Calculations on Pb3ZrSn2O9 [Amm2] with r²SCAN yield an effective mass of electrons of 0.46 m_0.
With PET-OMat-S (machine-learned potential), we obtain for the (001) surface of alpha-Sr2CrO4 [I4/mmm] (19.1 Å film) a surface formation energy of 0.52 J/m2.